## Ca2ScSbO6 (P21/m)
r²SCAN results
ratio of bulk to shear moduli (K/G): 1.73
longitudinal sound velocity: 7.76 km/s
shear wave velocity: 4.43 km/s
mean sound velocity vm: 4.93 km/s
characteristic Debye temperature Θ: 637 K
minimum lattice contribution to the thermal conductivity: 1.7 W/(m·K)

## K₂PdC₂ (P3̄m1, No. 164)
r²SCAN results
ratio of bulk to shear moduli (K/G): 2.32
longitudinal sound velocity: 4.51 km/s
shear wave velocity: 2.36 km/s
mean sound velocity vm: 2.64 km/s
characteristic Debye temperature Θ: 273 K
minimum lattice contribution to the thermal conductivity: 0.62 W/(m·K)

## LaRh₂Ge₂ (P4/nmm, No. 129)
r²SCAN results
remark: metallic, and in good metals electrons carry most of the heat
ratio of bulk to shear moduli (K/G): 2.85
longitudinal sound velocity: 4.85 km/s
shear wave velocity: 2.37 km/s
mean sound velocity vm: 2.66 km/s
characteristic Debye temperature Θ: 299 K
minimum lattice contribution to the thermal conductivity: 0.76 W/(m·K)

## TiCoIrSn (F4̄3m, No. 216)
r²SCAN results
ratio of bulk to shear moduli (K/G): 2.73
longitudinal sound velocity: 5.05 km/s
shear wave velocity: 2.51 km/s
mean sound velocity vm: 2.81 km/s
characteristic Debye temperature Θ: 338 K
minimum lattice contribution to the thermal conductivity: 0.91 W/(m·K)